First-principles data

We ran r2SCAN meta-GGA on laihunite (Fe₃Si₂O₈) and found that its net moment is 0.0 μB/atom.